First-principles data

Task: estimate the DFT-r2SCAN result for SrPbTi2O6 (space group P4/mmm) (at 6 GPa).
Answer: volume 11.7 Å³/atom